r2SCAN predicts that the (011) facet of La-Ni-Ir compound LaNi<sub>2</sub>Ir<sub>3</sub> (space group Amm2, #38) (nonmagnetic calculation) has an E<sub>surf</sub> of 1.97 J/m2.
r2SCAN gives the Ca<sub>4</sub>S<sub>2</sub>Si (130) surface (space group Cmcm, #63) an E<sub>surf</sub> of 0.55 J/m2.
r2SCAN predicts that the (112) facet of Zr<sub>4</sub>NbGe<sub>3</sub> (zirconium niobium germanide) (space group I4/mcm, #140) has an E<sub>surf</sub> of 1.99 J/m2.
r2SCAN predicts that the (101) surface of MgCdAs4 (space group F222) (remark: perhaps lowered by a distortion) has an E<sub>surf</sub> of 0.67 J/m2.
r²SCAN+rVV10 gives the Ag<sub>2</sub>GeHgTe<sub>4</sub> (110) surface (space group I-4, #82) an E<sub>surf</sub> of 0.43 J/m2.
r2SCAN gives the (331) facet of FeRuRhGe (iron ruthenium rhodium germanide) (space group F-43m, #216) an E<sub>surf</sub> of 2.00 J/m2.
PBEsol predicts that the (0001) facet of Zr<sub>3</sub>Tl<sub>2</sub>C<sub>2</sub> (zirconium thallium carbide) (space group P6<sub>3</sub>/mmc, #194) has an E<sub>surf</sub> of 0.65 J/m2.
r²SCAN+rVV10 gives the (001) facet of triclinic BeHPO₄·H₂O (space group P1, triclinic) an E<sub>surf</sub> of 0.67 J/m2.
r2SCAN gives the (10-13) facet of Mn-Ir-Ga compound MnIrGa (space group P6<sub>3</sub>/mmc, #194) an E<sub>surf</sub> of 1.43 J/m2.
r2SCAN gives the (111) facet of Pt-Cu compound PtCu<sub>3</sub> (space group Pm-3m, #221) an E<sub>surf</sub> of 1.61 J/m2.
r2SCAN gives the (101) surface of Li6O2Te (space group Pnma) an E<sub>surf</sub> of 0.65 J/m2.
r²SCAN+rVV10 predicts that the (0001) facet of Li-Rh-Sn compound Li<sub>2</sub>Rh<sub>3</sub>Sn (space group P-3m1, #164) has an E<sub>surf</sub> of 1.87 J/m2.
r2SCAN predicts that the (11-2) facet of La<sub>2</sub>PtGe (lanthanum platinum germanide) (space group P2<sub>1</sub>/m, #11) has an E<sub>surf</sub> of 0.85 J/m2.
PBEsol gives the (10-12) facet of breithauptite (NiSb) (nonmagnetic calculation) an E<sub>surf</sub> of 1.12 J/m2.
r²SCAN+rVV10 gives the (116) facet of HgBe<sub>4</sub>Te<sub>5</sub> (mercury beryllium telluride) (space group I-4m2, #119) (remark: perhaps lowered by a distortion) an E<sub>surf</sub> of 0.52 J/m2.
r²SCAN+rVV10 predicts that the AgAs<sub>2</sub>In<sub>3</sub>Se<sub>2</sub> (001) surface (space group P-4m2, #115) has an E<sub>surf</sub> of 0.31 J/m2.
r2SCAN predicts that the C<sub>2</sub>NaS<sub>2</sub>TaZr<sub>2</sub> (01-18) surface (space group R-3m, #166) has an E<sub>surf</sub> of 0.93 J/m2.
r2SCAN gives the (010) surface of SnSi9 (space group C2/m) (remark: may be polar) an E<sub>surf</sub> of 1.46 J/m2.
r²SCAN+rVV10 gives the As<sub>4</sub>BrC<sub>12</sub>F<sub>31</sub>N<sub>12</sub> (-112) surface (space group P1, #1) an E<sub>surf</sub> of 0.12 J/m2.
r2SCAN predicts that the (100) facet of Sn<sub>2</sub>Nb<sub>2</sub>O<sub>7</sub> (tin niobium oxide) (space group Iba2, #45) has an E<sub>surf</sub> of 0.09 J/m2.
r2SCAN gives the (001) surface of Ca5La2Ti8O24 (space group Pm) (remark: may be polar) an E<sub>surf</sub> of 1.16 J/m2.
r2SCAN predicts that the (112) surface of ZnTiN2 (space group P-4m2) has an E<sub>surf</sub> of 1.80 J/m2.
PBEsol predicts that the (01-15) facet of Y<sub>2</sub>CdGa<sub>3</sub>Ge (yttrium cadmium gallium germanide) (space group P-3m1, #164) has an E<sub>surf</sub> of 1.00 J/m2.
r2SCAN predicts that the (111) surface of FeSiAsP (space group Pnma) (no spin) has an E<sub>surf</sub> of 1.37 J/m2.
r2SCAN predicts that the (001) facet of Ba-Sc-Ir compound BaSc<sub>4</sub>Ir<sub>4</sub> (space group P4/nmm, #129) has an E<sub>surf</sub> of 0.22 J/m2.
r2SCAN predicts that the (13-3) facet of Ni<sub>2</sub>PtSi<sub>6</sub> (nickel platinum silicide) (space group C2/c, #15) (nonmagnetic calculation) has an E<sub>surf</sub> of 1.10 J/m2.
r2SCAN predicts that the (001) surface of Al3Mo8N16 (space group P2/m) has an E<sub>surf</sub> of 1.04 J/m2.
PBEsol predicts that the (10-14) facet of CuBe<sub>3</sub>AlO<sub>5</sub> (copper beryllium aluminum oxide) (space group R3m, #160) has an E<sub>surf</sub> of 1.62 J/m2.
r2SCAN predicts that the (201) facet of Pd-In-Sn compound PdInSn (space group P4<sub>2</sub>/mmc, #131) has an E<sub>surf</sub> of 0.81 J/m2.
r²SCAN+rVV10 predicts that the CuGaSTe (110) surface (space group Cc, #9) has an E<sub>surf</sub> of 0.57 J/m2.
r2SCAN predicts that the Ca<sub>9</sub>O<sub>18</sub>Si<sub>4</sub> (001) surface (space group P2<sub>1</sub>, #4) has an E<sub>surf</sub> of 0.95 J/m2.
r²SCAN+rVV10 predicts that the (10-10) facet of Li-Pd-Bi compound LiPdBi (space group P6<sub>3</sub>/mmc, #194) has an E<sub>surf</sub> of 0.78 J/m2.